Computed values

At the DFT-r2SCAN level, the (101) face of V$_2$MnRu$_3$ [P4/mmm] (film thickness 5.7 Å) (remark: not the ground state) shows a near-Fermi-level density of states (DOS, window half-width ≈ 0.2 eV) of 0.799 states/eV per atom, a DOS spin polarization near E$_F$ of 51.00 % and a highest spin moment of any atom of 4.117 Bohr magnetons. At the DFT-r2SCAN level, Sr$_4$Sn$_2$SbP$_3$ [Cm] shows a hole effective mass (harmonic mean over directions) of 0.292 m_0 and a mixing enthalpy with respect to Cmc21 Sr$_2$SnSb$_2$ and Cmc21 Sr$_2$SnP$_2$ of 13.27 meV atom⁻¹. At the AM05 level, Au substituting for Si in Mg2SiO4 [P-3m1] (1 in 6) (remark: doubtful: it includes the strain energy of another functional's geometry) shows an energy of substitution of 10.7 eV. At the DFT-r2SCAN level, a neutral Ge$_\text{Sn}$ center in SnGe$_2$C [P-6m2] (32-atom simulation cell, with respect to the elemental phases) shows a ΔE$_f$ of 0.5 eV. At the DFT-HSE06 level, the (110) face of Pb$_4$GeTe$_5$ [I4] (film thickness 7.1 Å) shows a theoretical direct band gap of 1.721 eV. At the HSE06+D3(BJ) level, ordered InSe$_{0.75}$S$_{0.25}$ [P6$_3$mc] shows a theoretical largest energy gap near the Fermi level of 1.275 eV and a theoretical gap between the highest occupied and lowest unoccupied levels of 1.275 eV. According to r2SCAN+SOC, a neutral V$_\text{Sc}$ center (12-fold site) in Sc$_4$CSe$_3$ [Cmmm] (supercell of 32 atoms) has a near-Fermi-level density of states (DOS, window half-width ≈ 0.4 eV) of 0.323 states/eV per atom. At the rVV10 level, a 2D sheet of HfTeHI [R3m] (1-layer) shows an electron band mass of 1.08 m_0.